{"formula": "Mg₄ZnCd₅Se₈Te₂", "sg": "Cm", "xc": "SevenNet-l3i5+D3(BJ) (machine-learned potential)", "ΔE_mix vs. R3m Mg₂Zn₃Se₄Te and R3m Mg₂Cd₃Se₄Te [meV per atom]": 2.250}